Crystal  Space group  System  Theory  Remark  Result
CrNaF6  #225  Ca replacing Na (Ca_Na), 1 of 4 replaced  PBEsol  -  spin polarization ratio near the Fermi energy 99.74 %; net spin magnetisation per cell 5 μ_B; maximum local spin moment 1.119 μ_B
(10-10) InPdTb surface  #189  thickness t = 6.6 Å  PBEsol  -  spin polarization ratio near the Fermi energy -72.21 %; maximum local spin moment 5.845 μ_B
(100) ordered Mn2Ga0.5Al0.5 surface  #65  thickness t = 5.8 Å  r2SCAN  doubtful  spin polarization ratio near the Fermi energy -30.33 %
(110) Ga4Rh5Fe surface  #123  thickness t = 4.2 Å  r2SCAN  doubtful  spin polarization ratio near the Fermi energy -30.32 %
L12 Ni3Si  -  Na replacing Si (Na_Si), 1 of 8 replaced  r2SCAN  -  spin polarization ratio near the Fermi energy -30.49 %; maximum local spin moment 0.184 μ_B
VHf2Ba3O9  #164  -  r2SCAN  -  spin polarization ratio near the Fermi energy 99.53 %; maximum local spin moment 0.867 μ_B
TaS2  #166  vanadium replacing Ta, 1 of 8 replaced  rVV10  -  spin polarization ratio near the Fermi energy 14.12 %
Bi2AuSr  -  (100)-oriented film, around 7 Å in thickness, indices relative to the ordered structure's axes, outermost Sr exchanged for Eu  r2SCAN  -  spin polarization ratio near the Fermi energy 9.41 %; maximum local spin moment 6.517 μ_B
(0001) Au3Mn surface  #194  thickness t = 11.7 Å  HSE06  not the ground state; doubtful  spin polarization ratio near the Fermi energy -32.63 %
CoPtNi2  I4/mmm  (100) surface, 5.4 Å film  r2SCAN  -  spin polarization ratio near the Fermi energy -67.37 %; maximum local spin moment 2.141 μ_B
(110) NiCo2Y3 surface  #123  thickness t = 4.7 Å  HSE06  -  spin polarization ratio near the Fermi energy 4.30 %; maximum local spin moment 1.806 μ_B
GaEuGe  #194  neutral Eu interstitial (Eu_i), calculated in a cell of 36 atoms  PBEsol  -  spin polarization ratio near the Fermi energy 88.46 %; net spin magnetisation per cell 89.55 μ_B; maximum local spin moment 6.744 μ_B
Co2Hf3Ge4  C2/m  Si substituting for Ge (3-fold site), 1 in 16  r²SCAN+rVV10  -  spin polarization ratio near the Fermi energy -7.74 %; maximum local spin moment 0.905 μ_B
PtRhMnMg  -  (110)-oriented film, t ≈ 9 Å, outermost Mg atoms replaced with Li  r2SCAN  -  spin polarization ratio near the Fermi energy -9.93 %; maximum local spin moment 4.273 μ_B
Fe5Co3PdNi  P4mm  (110) surface, 7.6 Å film  r2SCAN  doubtful  spin polarization ratio near the Fermi energy -42.95 %
V4Co3CaO12  #204  neutral missing vanadium atom (Va_V), calculated in a cell of 40 atoms  LDA  doubtful: the cells may be in different spin or electronic states, so their differences needn't come from the stated change  spin polarization ratio near the Fermi energy -74.34 %; net spin magnetisation per cell 15.55 μ_B; maximum local spin moment 2.411 μ_B
full-Heusler SnCo2Mn  -  Fe replacing Co (Fe_Co), 1 of 16 replaced  LDA  doubtful: the average over energy may be far from the value at the Fermi level itself, and can even change the other way  spin polarization ratio near the Fermi energy 32.53 %
(100) MnBaP surface  #129  thickness t = 3.8 Å  HSE03  doubtful  spin polarization ratio near the Fermi energy 22.41 %
WNbTa2S8  #156  vanadium replacing Ta (site 2 of 2), 1 of 6 replaced  HSE06  -  spin polarization ratio near the Fermi energy -25.84 %; net spin magnetisation per cell 3.282 μ_B; maximum local spin moment 1.760 μ_B
NiCoCa2N2  #47  Fe replacing Co (Fe_Co), 1 of 4 replaced  r2SCAN  doubtful  spin polarization ratio near the Fermi energy -20.81 %; net spin magnetisation per cell 6.502 μ_B; maximum local spin moment 2.606 μ_B
(100) ZnCu3Ni4 surface  #139  thickness t = 4.0 Å  PBEsol  -  spin polarization ratio near the Fermi energy -61.81 %; maximum local spin moment 0.363 μ_B
normal spinel Al2NiO4  -  -  GAM  -  spin polarization ratio near the Fermi energy -100 %; maximum local spin moment 1.540 μ_B
MnCo5  P4/mmm  (110) surface, 10.3 Å film  HSE06  -  spin polarization ratio near the Fermi energy -1.01 %; maximum local spin moment 4.106 μ_B
HfZr2TiN4  P-6m2  Cr substituting for Ti, 1 in 4  HSE06  -  spin polarization ratio near the Fermi energy -8.61 %; net spin magnetisation per cell 3.135 μ_B; maximum local spin moment 2.449 μ_B
α-Sn  #227  substitutional Fe (Fe_Sn), 6.25% Fe substitution  r2SCAN  doubtful  spin polarization ratio near the Fermi energy -11.26 %
CuO  #87  Fe replacing Cu (Fe_Cu), 1 of 16 replaced  HSE06  -  spin polarization ratio near the Fermi energy -7.18 %; net spin magnetisation per cell 3.784 μ_B; maximum local spin moment 4.010 μ_B
Al4Cr  -  (101)-oriented film, thickness ≈ 12 Å, indexed as {215} in the underlying tetragonal cell, Ga substituted for the outermost Al  PBEsol  doubtful  spin polarization ratio near the Fermi energy -9.06 %
Co2RhNb  #123  Fe replacing Rh (Fe_Rh), 1 of 8 replaced  r2SCAN  -  spin polarization ratio near the Fermi energy -71.01 %; net spin magnetisation per cell 15.08 μ_B; maximum local spin moment 2.342 μ_B
(100) PrKTe4 surface  #125  thickness t = 10.2 Å  GAM  doubtful: differences from other cells or methods may come from unequal k-meshes, smearings or other settings  spin polarization ratio near the Fermi energy 80.70 %
Sc2Pt9Ni  P4/mmm  Ti substituting for Sc, 1 in 4  vdW-DF2  doubtful  spin polarization ratio near the Fermi energy -7.06 %; net spin magnetisation per cell 1.357 μ_B; maximum local spin moment 0.396 μ_B
AgBiF5  C2/c  Cu substituting for Ag, 1 in 4  PBEsol  -  spin polarization ratio near the Fermi energy -0.85 %
PtNi  -  (001)-oriented film, t ≈ 8 Å, outermost Ni atoms replaced with Ru  r2SCAN  -  spin polarization ratio near the Fermi energy -44.19 %; maximum local spin moment 1.987 μ_B